{"formula": "Ga3BN2P2", "sg": "P3m1", "case": "V(Ga)^× defect (site 2 of 3), supercell of 32 atoms", "xc": "DFT (r2SCAN)", "largest shift of a host atom [Å]": 0.430}
{"formula": "BaNi2Cu3", "sg": "Cmcm", "case": "O(i)^× defect, supercell of 24 atoms", "xc": "DFT (r2SCAN)", "largest shift of a host atom [Å]": 0.224}
{"formula": "MgZn6S6Se", "sg": "R3m", "case": "neutral O interstitial, 42-atom cell", "xc": "DFT (r2SCAN)", "largest shift of a host atom [Å]": 0.998}
{"formula": "Pt4Au5", "sg": "I4/mmm", "case": "H(i)^× defect, supercell of 27 atoms", "xc": "DFT (r2SCAN)", "largest shift of a host atom [Å]": 0.086}
{"formula": "CuFe2S3", "sg": "Pnma", "case": "H(i)^× defect, supercell of 24 atoms", "xc": "DFT-PBEsol", "remark": "doubtful", "largest shift of a host atom [Å]": 0.085}
{"formula": "In2GaAlAs4", "sg": "I-42m", "case": "neutral In interstitial, 40-atom cell", "xc": "DFT (r2SCAN)", "largest shift of a host atom [Å]": 2.434}
{"formula": "MgSe2", "sg": "Pnnm", "case": "Mg(i)^× defect, supercell of 24 atoms", "xc": "DFT (r2SCAN)", "largest shift of a host atom [Å]": 0.478}
{"formula": "SnN2", "sg": "Pa-3", "case": "H(i)^× defect, supercell of 24 atoms", "xc": "DFT (r2SCAN)", "largest shift of a host atom [Å]": 0.392}
{"formula": "Tl2SiSe3", "sg": "P-1", "case": "V(Se)^× defect (site 1 of 3), supercell of 36 atoms", "xc": "DFT (r2SCAN)", "largest shift of a host atom [Å]": 0.521}
{"formula": "HfMn4Ga", "sg": "F-43m", "case": "C(i)^× defect, supercell of 24 atoms", "xc": "DFT (r2SCAN)", "remark": "doubtful", "largest shift of a host atom [Å]": 0.489}
{"formula": "WMo3S7Te", "sg": "Pm", "case": "neutral Te interstitial, 24-atom cell", "xc": "r²SCAN+D3(BJ)", "remark": "doubtful: the cells may differ in a second way, such as a distortion that only some of them made, so their differences needn't come from the stated change", "largest shift of a host atom [Å]": 3.046}
{"formula": "PtSTe", "sg": "C2/m", "case": "O(i)^× defect, supercell of 36 atoms", "xc": "r²SCAN+D3(BJ)", "largest shift of a host atom [Å]": 0.279}
{"formula": "AlSnS2", "sg": "R-3m", "case": "C(i)^× defect, supercell of 28 atoms", "xc": "DFT (r2SCAN)", "largest shift of a host atom [Å]": 0.994}
{"formula": "Cs2NaVF6", "sg": "R-3m", "case": "v(F)^× defect (site 1 of 2), supercell of 40 atoms", "xc": "DFT-PBEsol", "largest shift of a host atom [Å]": 0.238}
{"formula": "TiTa3O6", "sg": "R-3", "case": "H(i)^× defect, supercell of 40 atoms", "xc": "DFT (r2SCAN)", "largest shift of a host atom [Å]": 0.023}
{"formula": "CsLiMnTe2", "sg": "I-4m2", "case": "Mn(i)^× defect, supercell of 45 atoms", "xc": "DFT (r2SCAN)", "remark": "not the ground state", "largest shift of a host atom [Å]": 3.018}